Substitutional Zn on the Cu site (site 1 of 2) in Ti2IrNiCu2Al2 [P-4m2] (site fraction 1/8) was studied in r2SCAN, where its substitution energy E_sub equals 0.1 eV.

Substitutional H on the O site in zircon lutetium orthovanadate (site fraction 1/24) was studied in N12 (remark: doubtful: it includes the strain energy of another functional's geometry), where its substitution energy E_sub equals 4.7 eV.

Within r2SCAN+rVV10, substitutional vanadium on the Co site in D019 MoCo3 [P6_3/mmc] (site fraction 1/18) (remark: doubtful: it includes the strain energy of another functional's geometry) is found to have a substitution energy E_sub of 0.0 eV.

Within N12, substitutional Sb on the Bi site in Sc4BBi2 [I4/mmm] (site fraction 1/10) (remark: doubtful: it includes the strain energy of another functional's geometry) is found to have a substitution energy E_sub of -0.4 eV.

Within r2SCAN+D3(BJ), substitutional P on the Te site (3-fold site) in Sb4Te3 [R-3m] (site fraction 1/12) is found to have a substitution energy E_sub of 0.5 eV.

Substitutional Pb on the Zn site in chalcopyrite-type ZGP (site fraction 1/8) was studied in SevenNet-0 (machine-learned potential), where its substitution energy E_sub equals 1.5 eV.

Within PBEsol, substitutional Sn on the In site (next to 1 As and 3 Sb) in In2Al4AsSb5 [P1] (site fraction 1/4) is found to have a substitution energy E_sub of 0.7 eV.

Within rev-vdW-DF2, substitutional Ta on the Nb site (4-fold site) in Nb2W2S5Te3 [Pm] (site fraction 1/4) is found to have a substitution energy E_sub of 0.0 eV.

Substitutional Bi on the Si site in Co2PdSi2 [P4/mbm] (site fraction 1/12) was studied in MACE-MPA-0 (machine-learned potential), where its substitution energy E_sub equals 3.3 eV.

Within PET-MAD-S 1.6 (machine-learned potential), substitutional K on the Sr site (11-fold site) in Sr6PtBi2 [P-62m] (site fraction 1/18) is found to have a substitution energy E_sub of 0.5 eV.

Within PET-OMat-S (machine-learned potential), substitutional Si on the S site in tetragonal platinum monosulfide (site fraction 1/16) is found to have a substitution energy E_sub of 1.1 eV.

Within r2SCAN+SOC, substitutional Al on the In site (next to 4 Ag and 8 Ti) in Ti4AgIn3 [Fmmm] (site fraction 1/12) (remark: doubtful: it includes the strain energy of another functional's geometry) is found to have a substitution energy E_sub of -0.2 eV.

Substitutional Zn on the Ga site (6-fold site) in Ni6Ga8Al [R-3] (site fraction 1/16) was studied in HSE06, where its substitution energy E_sub equals 0.5 eV.

Substitutional C on the O site (site 2 of 2) in Nb4O5 [P4_2/nmc] (site fraction 1/20) was studied in PBEsol, where its substitution energy E_sub equals 5.5 eV.

Within r2SCAN+rVV10, Co substituting for Ag in Ag3NO3Se [R3c] (1 in 12) is found to have a substitution energy E_sub of 0.1 eV.

Within mBEEF, substitutional Ga on the Cu site (site 1 of 2) in copper selenophosphate [Pmn2_1] (site fraction 1/12) (remark: doubtful: it includes the strain energy of another functional's geometry) is found to have a substitution energy E_sub of 0.9 eV.

Substitutional As on the S site in PdPt3S4 [P4_2/m] (site fraction 1/16) was studied in r2SCAN, where its substitution energy E_sub equals 1.1 eV.

Within PBEsol, substitutional Cd on the Ag site (next to 8 Ag and 4 Ga) in Ag6GaSn [P4/mmm] (site fraction 1/24) is found to have a substitution energy E_sub of -0.1 eV.

Within r2SCAN, substitutional Zr on the Ti site in Hf3TiC4 [C2/m] (site fraction 1/6) is found to have a substitution energy E_sub of -0.1 eV.

Hg substituting for Ag in Mg4PdAg2 [R-3m] (1 in 8) was studied in HSE06, where its substitution energy E_sub equals -0.3 eV.

Substitutional Te on the Ti site in CaTi2O4 [Cmcm] (site fraction 1/12) was studied in OFR2 (remark: doubtful: it includes the strain energy of another functional's geometry), where its substitution energy E_sub equals 6.2 eV.

Substitutional Be on the Sn site in 1T-tin(IV) selenide (site fraction 1/9) was studied in r2SCAN+D3(BJ), where its substitution energy E_sub equals 2.3 eV.

Substitutional O on the N site (next to 2 Ga and 2 In) in In3Ga2AlN6 [P2] (site fraction 1/12) was studied in HSE06 (remark: doubtful: it includes the strain energy of another functional's geometry), where its substitution energy E_sub equals -1.5 eV.

Substitutional Se on the P site in MgHgSn2P4 [I-4] (site fraction 1/16) was studied in r2SCAN+rVV10, where its substitution energy E_sub equals 0.1 eV.

Substitutional Co on the Mo site (site 1 of 2) in β′-molybdenum(VI) oxide (site fraction 1/8) was studied in r2SCAN+rVV10 (remark: doubtful: it includes the strain energy of another functional's geometry), where its substitution energy E_sub equals 8.0 eV.

Within PBEsol, substitutional As on the S site in MnHgC4N4S4 [I-4] (site fraction 1/8) is found to have a substitution energy E_sub of 1.7 eV.

Substitutional Bi on the Ge site in Ni5GeSi [P4/mmm] (site fraction 1/4) was studied in AM05 (remark: doubtful: it includes the strain energy of another functional's geometry), where its substitution energy E_sub equals 1.9 eV.

Within GAM, substitutional Zn on the Mn site in MgMnAu2 [P4/mmm] (site fraction 1/8) (remark: doubtful: it includes the strain energy of another functional's geometry) is found to have a substitution energy E_sub of 0.0 eV.

Within r2SCAN+D3(BJ)-ATM, Se substituting for O (site 3 of 6) in ZnIn2VO6 [P1] (1 in 18) (remark: doubtful: it includes the strain energy of another functional's geometry) is found to have a substitution energy E_sub of 3.5 eV.

Substitutional Ge on the Sn site in Mo3SnS6Se2 [P3m1] (site fraction 1/4) was studied in r2SCAN (remark: doubtful: it includes the strain energy of another functional's geometry), where its substitution energy E_sub equals 0.1 eV.

Substitutional Pt on the Pd site (next to 6 Au, 2 Cr and 4 Pd) in CrPd3Au2 [P2/m] (site fraction 1/12) was studied in HSE06, where its substitution energy E_sub equals 0.1 eV.

Substitutional Nb on the Ti site in TiV [P4/nmm] (site fraction 1/16) was studied in PBEsol, where its substitution energy E_sub equals 0.0 eV.